Tl₄UO₂(CO₃)₃ in C2/c, #15 by r2SCAN shifted to the HSE06 gap → refractive index at 589 nm (at 44° from a) 1.87, refractive index at 589 nm (along b) 1.97, refractive index at 589 nm (at 39° from c) 1.98
Ca3GaN3 in R3m by r2SCAN shifted to the HSE06 gap → refractive index at 589 nm (across c) 2.47, refractive index at 589 nm (along c) 2.22
TlF in Pbcm, #57 by r2SCAN+rVV10 shifted to the HSE06 gap → refractive index at 589 nm (along a) 2.19, refractive index at 589 nm (along b) 2.24, refractive index at 589 nm (along c) 2.26; vs measured: refractive index = 2.055 (at 589 nm)
MnSn₂O₂Br₂ in C2/m, #12 by r2SCAN+U+rVV10 shifted to the HSE06 gap → refractive index at 589 nm (perpendicular to the ab plane) 2.25, refractive index at 589 nm (along b) 2.37, refractive index at 589 nm (along a) 2.57
MgHgSnS₄ in Imma, #74 by r2SCAN shifted to the HSE06 gap → refractive index at 589 nm (along a) 2.74, refractive index at 589 nm (along b) 2.90, refractive index at 589 nm (along c) 2.86
Tl₂ThSnTe₄ in P2/m, #10 by r2SCAN+rVV10 shifted to the HSE06 gap → refractive index at 589 nm (at 7° from c) 4.51, refractive index at 589 nm (along b) 5.29, refractive index at 589 nm (nearly perpendicular to the bc plane) 5.36
TeSe in Fddd, #70 by r2SCAN+rVV10 shifted to the HSE06 gap → refractive index at 589 nm (along a) 2.87, refractive index at 589 nm (along b) 3.49, refractive index at 589 nm (along c) 2.78; vs measured: TeSe (phase not stated): refractive index = 2.8 (film, at 550 nm)
NiMn2I6 in C2/m by r2SCAN+U+rVV10 shifted to the HSE06 gap → refractive index at 589 nm (at 29° from c) 2.28, refractive index at 589 nm (along b) 2.38, refractive index at 589 nm (at 44° from a) 2.38
C₅H₅NO₅S in P2₁2₁2₁, #19 by r2SCAN+rVV10 shifted to the HSE06 gap → refractive index at 589 nm (along a) 1.62, refractive index at 589 nm (along b) 1.71, refractive index at 589 nm (along c) 1.60
C₁₆H₁₈ in C2/c, #15 by r2SCAN+rVV10 shifted to the HSE06 gap → refractive index at 589 nm (along b) 1.71, refractive index at 589 nm (along a) 1.81, refractive index at 589 nm (along c) 1.82
CsScGeS₃ in P2₁/m, #11 by r2SCAN+rVV10 shifted to the HSE06 gap → refractive index at 589 nm (at 17° from c) 2.49, refractive index at 589 nm (at 41° from a) 2.85, refractive index at 589 nm (along b) 3.35
Ca₂InGaS₅ in Cmc2₁, #36 by r2SCAN shifted to the HSE06 gap → refractive index at 589 nm (along a) 2.53, refractive index at 589 nm (along b) 2.48, refractive index at 589 nm (along c) 2.55
YSc₂AlS₆ in R3, #146 by r2SCAN shifted to the HSE06 gap → refractive index at 589 nm (across c) 2.73, refractive index at 589 nm (along c) 2.72
Cd2PAt in I-42d by r2SCAN+rVV10 shifted to the HSE06 gap → refractive index at 589 nm (across c) 2.91, refractive index at 589 nm (along c) 2.95
LiMn2Cr3O8 in R3m by r2SCAN+U shifted to the HSE06 gap → refractive index at 589 nm (across c) 2.25, refractive index at 589 nm (along c) 2.35
CdSnAsP in Cc, #9 by r2SCAN+rVV10 shifted to the HSE06 gap → refractive index at 589 nm (at 25° from a) 4.03, refractive index at 589 nm (along b) 4.07, refractive index at 589 nm (at 10° from c) 4.21